Simulation summary

With DFT-r2SCAN, we obtain for the (001) facet of SrW2O6 (C2/m, No. 12) a surface energy per unit area of 0.93 J m-2.
With DFT-r2SCAN, we obtain for the (01-15) facet of β-TeO3 a surface energy per unit area of 1.56 J m-2.
Calculations on the (10-1) facet of V3Si2O8 (P2_1/c, No. 14) with DFT-r2SCAN yield a surface energy per unit area of 1.07 J m-2.
Calculations on the (110) facet of chalcopyrite CdSiP2 with r2SCAN+rVV10 yield a surface energy per unit area of 0.95 J m-2.
Calculations on the (100) surface of Li2BiSe3 (P-1) with DFT-r2SCAN yield a surface energy per unit area of 0.23 J m-2.
Calculations on the (010) facet of MnGeO3 perovskite with DFT-r2SCAN yield a surface energy per unit area of 1.20 J m-2.
With DFT-r2SCAN, we obtain for the (10-10) facet of WCo7 (P-6m2, No. 187) a surface energy per unit area of 2.44 J m-2.
Calculations on the (013) facet of TaCuAl (Amm2, No. 38) with DFT-r2SCAN yield a surface energy per unit area of 2.37 J m-2.